hexagonal Zn<sub>2</sub>CoLa<sub>6</sub> (P-62m) by r²SCAN+rVV10 => density of states N(E) averaged over approximately E<sub>F</sub> ± 0.4 eV 1.149 states/eV per atom
orthorhombic Ni<sub>2</sub>B (Pnma), neutral O interstitial defect, supercell size: 24 atoms by HSE03 => density of states N(E) averaged over approximately E<sub>F</sub> ± 0.4 eV 0.311 states/eV per atom
WTiO4 (I-4m2), N substituting for O (next to 2 Ti and 1 W), 12.5% N by DFT-PBEsol (remark: doubtful: the cells may differ in a second way, such as a distortion that only some of them made, so their differences needn't come from the stated change) => density of states N(E) averaged over approximately E<sub>F</sub> ± 0.4 eV 0.204 states/eV per atom
tetragonal BiIn<sub>2</sub>Ni<sub>8</sub> (P4/mmm) by optPBE-vdW => density of states N(E) averaged over approximately E<sub>F</sub> ± 0.4 eV 1.010 states/eV per atom
MgYPd2 (P4/mmm), Pb substituting for Mg, 1 in 8 by mBEEF => density of states N(E) averaged over approximately E<sub>F</sub> ± 0.4 eV 0.408 states/eV per atom
monoclinic V<sub>3</sub>Te<sub>2</sub>Se<sub>4</sub> (Cm) by r²SCAN+D3(BJ) => density of states N(E) averaged over approximately E<sub>F</sub> ± 0.4 eV 0.558 states/eV per atom, mixing energy relative to VTe<sub>2</sub> and VSe<sub>2</sub> in the C2/m structure -3.602 meV per atom
WTaS<sub>3</sub>Se, freestanding sheet by DFT-HSE06 => density of states N(E) averaged over approximately E<sub>F</sub> ± 0.4 eV 0.267 states/eV per atom
tetragonal YSi<sub>2</sub>, Ag incorporated on the Si sublattice, on 1 of 20 sublattice sites by DFT-PBEsol => density of states N(E) averaged over approximately E<sub>F</sub> ± 0.4 eV 0.404 states/eV per atom
tetragonal Pt<sub>2</sub>CoFe<sub>9</sub> (P4/mmm), Mn incorporated on the Fe sublattice (site 3 of 4), on 1 of 18 sublattice sites by DFT-PBEsol => density of states N(E) averaged over approximately E<sub>F</sub> ± 0.4 eV 0.845 states/eV per atom, degree of spin polarisation around E<sub>F</sub> -27.02 %, cell spin magnetic moment 53.5 μ_B, maximum local spin moment 3.188 μ_B
tetragonal FeSi<sub>2</sub>, Re incorporated on the Si sublattice, on 1 of 16 sublattice sites by revTPSS => density of states N(E) averaged over approximately E<sub>F</sub> ± 0.4 eV 0.453 states/eV per atom
tetragonal Al<sub>6</sub>PtBa (P4/mmm), neutral H interstitial defect, supercell size: 32 atoms by DFT-HSE06 => density of states N(E) averaged over approximately E<sub>F</sub> ± 0.4 eV 0.236 states/eV per atom
monoclinic PdZr<sub>2</sub>Ge<sub>2</sub> (C2/m), Sn incorporated on the Ge sublattice (next to 1 Ge, 3 Pd and 5 Zr), on 1 of 12 sublattice sites by HSE03 => density of states N(E) averaged over approximately E<sub>F</sub> ± 0.4 eV 0.427 states/eV per atom